Crystal  System  Method  Remark  Result
gaseous ZrCl(OMe)2  name: chlorodimethoxozirconium  binary-encounter-Bethe (BEB) theory on G0W0 levels//ωB97X-D3(BJ)  not checked against measurements  Maxwell-averaged electron ionisation rate coefficient ⟨σv⟩ at Te = 2 eV 9.1e-16 m³/s; Maxwell-averaged electron ionisation rate coefficient ⟨σv⟩ at Te = 3 eV 5.3e-15 m³/s; Maxwell-averaged electron ionisation rate coefficient ⟨σv⟩ at Te = 5 eV 2.9e-14 m³/s; Maxwell-averaged electron ionisation rate coefficient ⟨σv⟩ at Te = 10 eV 1.3e-13 m³/s
solid In2(C10H22N2O2)(iPr)4 (C10H22N2O2 has SMILES CC(C)(C)N([O-])CCN([O-])C(C)(C)C)  hypothetical P21/c molecular crystal with 4 formula units in the primitive cell, packing taken from the Ga analog  rev-vdW-DF2  the real compound may be bridged, and far less volatile  average length of the In–O bonds 2.170 Å; average length of the In–C bonds 2.215 Å; average length of the In–N bonds 2.327 Å; closest intermolecular C···C contact 3.33 Å; closest intermolecular H···H contact 2.22 Å; nearest C–H distance between neighboring molecules 2.80 Å